Computed values

DD-PBE0 on HSE06 geometries run on monoclinic ZrO2 (P21/c), La on Zr's site next to interstitial H, charge +1, spin 1/2, about C1 symmetry, nucleus: Zr with 7 O at 2.03 to 2.45 Å, 2.06 Å from the atom with the most spin (remark: a lower, rearranged state exists; the isotropic part lacks core polarization) finished: axial ⁹¹Zr hyperfine coupling b (A∥ = a + 2b) = 0.81 MHz
r2SCAN on HSE06 geometries run on ordered Hf0.5Zr0.5O2 (Pc, no. 7), F at the O position next to Ti at the Hf position, polar orthorhombic phase, Hf and Zr in alternate (001) planes, charge -1, spin 1, on the O site with 2 Hf and 1 Zr at a mean 2.11 Å, about C1 symmetry, nucleus: Zr with 7 O at 2.05 to 2.26 Å, 3.89 Å from the atom with the most spin (remark: hardly checked against measurements for such a metal; the isotropic part lacks core polarization; in a test radical the isotropic part was over 25% off the all-electron value) finished: axial ⁹¹Zr hyperfine coupling b (A∥ = a + 2b) = -0.26 MHz